DFT results

* InGaZnO4 (amorphous, low density, 4.75 g/cm³), O atom (bonded to 2 In, 1 Ga and 1 Zn; 2.59 Å from the defect) at an O vacancy (charge 0; the missing O was bonded to 3 In and 1 Ga; nearest metals In at 2.0 Å, Ga at 2.0 Å, In at 2.2 Å, In at 2.5 Å and Zn at 3.5 Å): LAK on r2SCAN geometries (remark: such values missed their lab check; a learned potential made the glass) ¹⁷O quadrupole coupling constant (C_Q) -2.07 MHz
* In-Ga-O in the amorphous phase (In:Ga at. ratio 1:5), O atom (bonded to 3 Ga; 3.98 Å from the defect) at interstitial H (charge -1; as H on metal; nearest metals Ga at 1.5 Å, Ga at 2.5 Å, In at 2.5 Å, Ga at 3.0 Å and Ga at 3.2 Å): r²SCAN (remark: such values missed their lab check; a learned potential made the glass; usually not the lowest form at this charge; includes a lasting rearrangement of the glass) ¹⁷O quadrupole coupling constant (C_Q) 6.46 MHz, electric field gradient asymmetry parameter 0.19
* a-In–Ga–Zn–O with cation ratio In:Ga:Zn = 1:1:2, O atom (bonded to 1 Ga and 2 Zn at 1.81 to 1.96 Å), defect-free, quenched sample 2: r2SCAN with semicore states (remark: such values missed their lab check; a learned potential made the glass) ¹⁷O quadrupole coupling constant (C_Q) 4.85 MHz
* a-In–Ga–Zn–O with cation ratio In:Ga:Zn = 1:1:4, O atom (bonded to 1 In and 3 Zn; 2.84 Å from the defect) at an O vacancy (charge +2; the missing O was bonded to 2 In and 2 Zn; nearest metals Zn at 2.4 Å, In at 2.4 Å, In at 2.4 Å, Zn at 2.9 Å and Zn at 3.4 Å): LAK on r2SCAN geometries (remark: such values missed their lab check; a learned potential made the glass; the sign means little, as η is near 1) ¹⁷O quadrupole coupling constant (C_Q) 3.13 MHz
* amorphous In-Ga-Zn oxide (In:Ga:Zn = 3:2:1), O atom (bonded to 1 In, 1 Ga and 1 Zn at 1.85 to 2.09 Å), defect-free, quenched sample 2: LAK on r2SCAN geometries (remark: such values missed their lab check; a learned potential made the glass) ¹⁷O quadrupole coupling constant (C_Q) 5.20 MHz
* a-In–Ga–Zn–O with cation ratio In:Ga:Zn = 1:3:2, O atom (bonded to 1 In and 2 Ga; 2.86 Å from the defect) at an O vacancy (charge +2; the missing O was bonded to 2 In, 1 Ga and 1 Zn; nearest metals Ga at 2.1 Å, In at 2.3 Å, Zn at 2.5 Å, In at 2.7 Å and Ga at 3.6 Å): LAK on r2SCAN geometries (remark: such values missed their lab check; a learned potential made the glass; includes a lasting rearrangement of the glass) ¹⁷O quadrupole coupling constant (C_Q) 4.49 MHz
* amorphous In-Ga-Zn oxide (In:Ga:Zn = 1:3:6), O atom (neighbours Zn at 1.87 Å (which has 4 O), In at 2.05 Å (5 O), In at 2.07 Å (6 O); 2.4 Å from the defect) at interstitial H (charge -1; as H on metal; nearest metals Ga at 1.6 Å, Zn at 2.1 Å, In at 2.7 Å, Zn at 3.2 Å and Ga at 3.3 Å): r²SCAN (remark: such values missed their lab check; a learned potential made the glass; usually not the lowest form at this charge; includes a lasting rearrangement of the glass) ¹⁷O quadrupole coupling constant (C_Q) 4.66 MHz, electric field gradient asymmetry parameter 0.24
* amorphous In-Ga-Zn oxide (In:Ga:Zn = 3:1:2), O atom (bonded to 1 In, 1 Ga and 2 Zn; 2.85 Å from the defect) at interstitial H (charge -1; as a hydroxyl; nearest metals Zn at 2.3 Å, Ga at 2.4 Å, Zn at 2.7 Å, In at 2.8 Å and Ga at 2.8 Å): r²SCAN (remark: such values missed their lab check; a learned potential made the glass; it may ionize in a larger cell; metals trap two of the electrons, and in HSE06 such forms are almost never as stable as charge +1; includes a lasting rearrangement of the glass) ¹⁷O quadrupole coupling constant (C_Q) -2.04 MHz, electric field gradient asymmetry parameter 0.36
* a-In–Ga–Zn–O with cation ratio In:Ga:Zn = 3:1:1, O atom (bonded to 2 In, 1 Ga and 1 Zn; 3.92 Å from the defect) at interstitial H (charge -1; as H on metal; nearest metals In at 1.9 Å, In at 2.1 Å, In at 2.9 Å, In at 3.2 Å and In at 3.7 Å): r²SCAN (remark: such values missed their lab check; a learned potential made the glass; usually not the lowest form at this charge; includes a lasting rearrangement of the glass) ¹⁷O quadrupole coupling constant (C_Q) 3.05 MHz, electric field gradient asymmetry parameter 0.45
* In-Zn-O in the amorphous phase (In:Zn at. ratio 2:1), O atom (bonded to 1 In and 3 Zn at 1.91 to 2.22 Å), defect-free, quenched sample 1: LAK on r2SCAN geometries (remark: such values missed their lab check; a learned potential made the glass) ¹⁷O quadrupole coupling constant (C_Q) 2.79 MHz
* In-Ga-O in the amorphous phase (In:Ga at. ratio 1:1), O atom (bonded to 3 In; 3.35 Å from the defect) at interstitial H (charge +1; as a hydroxyl; nearest metals In at 2.7 Å, In at 2.7 Å, In at 2.9 Å, Ga at 2.9 Å and In at 3.0 Å): HSE06 on r2SCAN geometries (remark: such values missed their lab check; a learned potential made the glass) ¹⁷O quadrupole coupling constant (C_Q) 5.03 MHz
* amorphous In-Ga-Zn oxide (In:Ga:Zn = 2:3:1), O atom (bonded to 1 In, 1 Ga and 1 Zn; to 1 In, 2 Ga and 1 Zn without the defect; 3.85 Å from the defect) at interstitial H (charge -1; as a hydroxyl; nearest metals Ga at 2.5 Å, Ga at 2.6 Å, Ga at 2.6 Å, In at 2.9 Å and In at 2.9 Å): LAK on r2SCAN geometries (remark: such values missed their lab check; a learned potential made the glass; it may ionize in a larger cell; metals trap two of the electrons, and in HSE06 such forms are almost never as stable as charge +1; the sign means little, as η is near 1) ¹⁷O quadrupole coupling constant (C_Q) -4.83 MHz
* In-Zn-O in the amorphous phase (In:Zn at. ratio 1:1), O atom (bonded to 3 In; 3.43 Å from the defect) at interstitial H (charge -1; as a hydroxyl; nearest metals In at 2.7 Å, In at 2.7 Å, In at 2.9 Å, In at 3.1 Å and Zn at 3.1 Å): LAK on r2SCAN geometries (remark: such values missed their lab check; a learned potential made the glass; it may ionize in a larger cell; metals trap two of the electrons, and in HSE06 such forms are almost never as stable as charge +1; includes a lasting rearrangement of the glass) ¹⁷O quadrupole coupling constant (C_Q) 4.94 MHz
* amorphous In-Ga-Zn oxide (In:Ga:Zn = 5:1:6), O atom (bonded to 1 In and 3 Zn; 3.83 Å from the defect) at interstitial H (charge +1; as a hydroxyl; nearest metals Zn at 2.6 Å, In at 2.7 Å, In at 2.7 Å, In at 2.9 Å and Zn at 2.9 Å): HSE06 on r2SCAN geometries (remark: such values missed their lab check; a learned potential made the glass) ¹⁷O quadrupole coupling constant (C_Q) 3.85 MHz
* a-In–Ga–Zn–O with cation ratio In:Ga:Zn = 4:2:3, O atom (bonded to 2 In, 1 Ga and 1 Zn; to 2 In and 1 Ga without the defect; 3.61 Å from the defect) at interstitial H (charge -1; as a hydroxyl; nearest metals In at 2.3 Å, In at 2.5 Å, Zn at 2.5 Å, In at 2.6 Å and In at 2.8 Å): r²SCAN (remark: such values missed their lab check; a learned potential made the glass; metals trap two of the electrons, and in HSE06 such forms are almost never as stable as charge +1) ¹⁷O quadrupole coupling constant (C_Q) 2.54 MHz, electric field gradient asymmetry parameter 0.82
* a-In–Ga–Zn–O with cation ratio In:Ga:Zn = 5:1:3, O atom (bonded to 2 In and 1 Ga; 2.86 Å from the defect) at interstitial H (charge -1; as H on metal; nearest metals In at 2.0 Å, In at 2.1 Å, In at 2.3 Å, Zn at 2.8 Å and Ga at 3.4 Å): HSE06 on r2SCAN geometries (remark: such values missed their lab check; a learned potential made the glass; usually not the lowest form at this charge) ¹⁷O quadrupole coupling constant (C_Q) 5.60 MHz